Calculated properties

Crystal, Symmetry, Method, Remark, Result
TaSc2CsO6, No. 148, DD-RSH-CAM with spin-orbit coupling, -, theoretical DD-RSH-CAM minimum direct gap minus fundamental gap 0.09 eV
(111)-oriented ZnCdP4 surface, No. 76, r2SCAN, may be polar, surface energy 0.7 J m-2